Computed values

formula  space group  functional  CIE 1976 lightness  CIELAB a*  CIELAB b* (+ yellow, − blue)  chroma (C*_ab)
AgCu2Mg2Sc5  #127  r2SCAN meta-GGA  78  -1  4  4
Cu5Si  #189  r2SCAN meta-GGA  84  -1  16  16
Ru5Nb2ZrB2  #65  r2SCAN meta-GGA  80  0.00  -1  1
CuCaSb  #187  r2SCAN meta-GGA  76  -1  -1  1